The (10-10) surface of SrPtIn [P-62m] (13.1 Å film) was studied in SOGGA (remark: doubtful: it includes the strain energy of another functional's geometry), where its surface energy equals 0.90 J/m2.
Neutral interstitial Se (Se_i) in Sn3Ge3Se5Te [P3m1, no. 156] (36 atoms per supercell, pure elements as reference) was studied in MACE-MPA-0 (machine-learned potential), where its formation energy equals 0.80 eV.
Within r2SCAN+D3(BJ)+SOC, a Ru-on-Ta substitution (Ru_Ta) in Ta2PdS6 [C2/m, no. 12] (1 in every 6 substituted) is found to have a density of states within about 0.4 eV of the Fermi level of 0.173 states/eV per atom.
Within HSE06, Cs2MoOF5 (100) [I4mm, no. 107] (12.9 Å thick film) is found to have an electron affinity of 2.73 eV.
A Ge-on-As substitution (Ge_As) in AlAs [P42/mnm, no. 136] (1 in every 16 substituted) was studied in r2SCAN, where its substitution energy equals 2.18 eV.
Within HSEsol, Ca2Cu2AsSb (11-20) [P-6m2, no. 187] (8.6 Å thick film) (remark: doubtful: this k-mesh is coarse for a metal) is found to have an ionization potential of 4.25 eV.
Within r2SCAN+SOC, BaPt2As2 [I4/mmm, no. 139] is found to have a density of states within about 0.4 eV of the Fermi level of 0.426 states/eV per atom.
FePt3Ga (010) [C2/c, no. 15] (21.7 Å thick film) was studied in HSE06, where its magnetic moment equals 0.83 μB/atom.
The (100) surface of In4GaP4As [I-4m2] (8.2 Å film) was studied in HSE06 (remark: doubtful: it includes the strain energy of another functional's geometry), where its surface energy equals 0.65 J/m2.
Sb substituting for Bi in Ti6NbBi [Amm2] (1 in 4) was studied in PBEsol, where its substitution energy equals -0.92 eV.
Within HSE12, O substituting for F (next to 2 Li and 2 Mn) in Li2MnF5 [P-1] (1 in 20) is found to have a computed widest gap near the Fermi level of 4.255 eV, a computed gap between filled and empty levels of 4.255 eV, a net spin moment of the cell of 1 μB and a largest spin moment on one atom of 3.483 μB.
BaSr2TeS2 [Cc, no. 9] was studied in PBEsol, where its computed band gap equals 1.74 eV.
A Fe-on-Mo substitution (Fe_Mo) (next to 6 Mo, 4 Nb and 4 Ti) in Ti2NbMo3 [C2, no. 5] (1 in every 12 substituted) was studied in r2SCAN, where its lattice constant a equals 4.378 Å, its lattice constant b equals 13.75 Å, its lattice constant c equals 3.178 Å, its mean distance from the doped site to its 14 nearest neighbours equals 2.910 Å and its change in volume per atom equals -1.461 %.
A two-dimensional crystal of Sn3CuO4 [Amm2, no. 38] (1-layer-thick film) was studied in HSE12s (remark: doubtful), where its work function equals 4.79 eV.
Within HSE06, a neutral vacancy on the Fe sublattice (V_Fe) (next to 6 Fe, 5 Mn and 3 Ni) in Mn3Fe3Ni [R3m, no. 160] (28 atoms per supercell, pure elements as reference) (remark: doubtful: it includes the strain energy of another functional's geometry) is found to have a formation energy of -1.37 eV.
A Hf-on-Zr substitution (Hf_Zr) in Mg2ZrIr3 [P2/m, no. 10] (1 in every 8 substituted) was studied in r2SCAN+SOC, where its density of states within about 0.4 eV of the Fermi level equals 0.307 states/eV per atom.
Within PBEsol, an In-on-Al substitution (In_Al) in La3Al2O7 [I4/mmm, no. 139] (1 in every 8 substituted) is found to have a substitution energy of 5.50 eV.
Within vdW-DF2, MnCo8 (001) [I4/mmm, no. 139] (6.9 Å thick film) is found to have a magnetic moment of 1.86 μB/atom.
Within PET-OMat-S (machine-learned potential), Sc4MgCdS8 [F-43m, no. 216] is found to have a volume of 22.3 Å³/atom.
Ni3In [P63/mmc, no. 194] was studied in TPSS, where its magnetic moment equals 0.15 μB/atom.
Within LDA, InGa4Sb5 [Imm2, no. 44] is found to have a volume of 28.7 Å³/atom.
Within r2SCAN, In4AlN5 [I-4m2, no. 119] is found to have a hole mass (harmonic mean over directions) of 0.152 m_e.
A neutral vacancy on the Ac sublattice (V_Ac) in a sheet of AcPtI (24 atoms per supercell, pure elements as reference) was studied in r2SCAN, where its formation energy equals 4.29 eV.
A Nb-on-W substitution (Nb_W) in WMoS2Se2 [Pmn21, no. 31] (1 in every 4 substituted) was studied in r2SCAN (remark: doubtful: it includes the strain energy of another functional's geometry), where its substitution energy equals -0.92 eV.